DFT results

MACE-MPA-0 (machine-learned potential) run on Cr1 N5 Nb4 (I4/m, no. 87) finished: second-order elastic constant C44 = 16.32 GPa, Voigt-Reuss-Hill Poisson ratio ν_VRH = 0.418, v_L (polycrystal) = 6.520 km/s, aggregate shear-wave velocity V_S = 2.441 km/s, elastic-constant Debye temperature T_D = 374.8 K
EAM (force field) run on Ag3 Pd2 Pt1 (P3̄m1, no. 164) finished: second-order elastic constant C44 = 38.24 GPa, Voigt-Reuss-Hill Poisson ratio ν_VRH = 0.367